DFT results

Within HSE06, a neutral Zr interstitial in K3ZrNb2O9 [P-3m1] (30-atom cell) is found to have an electronic DOS in a window of about ±0.4 eV centered on the Fermi energy of 0.176 states/eV per atom. Within r2SCAN+rVV10, an In atom occupying a Si lattice site (site 1 of 5) in VCo2NiSi5 [P3m1, no. 156] (1 in 20) is found to have an electronic DOS in a window of about ±0.4 eV centered on the Fermi energy of 0.292 states/eV per atom. An Al atom occupying a Si lattice site (site 5 of 7) in GeSi15 [R3, no. 146] (1 in 30) was studied in PBEsol (remark: doubtful), where its electronic DOS in a window of about ±0.4 eV centered on the Fermi energy equals 0.156 states/eV per atom. A neutral missing O atom (5-fold site) in Mg6AlO8 [Fm-3m, no. 225] (60-atom cell) was studied in r2SCAN, where its electronic DOS in a window of about ±0.4 eV centered on the Fermi energy equals 0.475 states/eV per atom.